First-principles data

Q: What does r²SCAN+rVV10 give for the etch step (*Ge)(*Si)(*SiCl)SiCl → the surface without it + SiCl2(g) (SiCl2 leaving, with its neighbour's Cl; Ge in place of one of the site's Si neighbours) on Si(100)-(2×1):Cl with one Cl on each dimer atom (surface unit cell of 1.18 nm²)?
A: The Si-Cl distance at the transition state (a bond that the reaction forms) is 2.07 Å, the Si-Cl distance at the transition state (a bond that the reaction breaks) is 3.46 Å, the Si-Si distance at the transition state (a bond that the reaction breaks, shorter of two) is 3.05 Å, the Si-Si distance at the transition state (a bond that the reaction breaks, longer of two) is 4.29 Å, the Si-Ge distance at the transition state (a bond that the reaction breaks) is 4.28 Å and the lower bound on the transition state's imaginary frequency is 34 cm-1.

Task: estimate the r²SCAN+rVV10 result for the etch step (*O)3SiCl + Cl2(g) → (*O)2SiCl2 + *OCl (Cl2 breaking the Si-O back bond) on α-cristobalite SiO₂(101) at a single-silanol coverage of 4.9 groups/nm² (1.63 nm² supercell).
Answer: Si-Cl distance at the transition state (a bond that the reaction forms) 2.73 Å, O-Cl distance at the transition state (a bond that the reaction forms) 1.78 Å, Cl-Cl distance at the transition state (a bond that the reaction breaks) 2.40 Å and Si-O distance at the transition state (a bond that the reaction breaks) 2.96 Å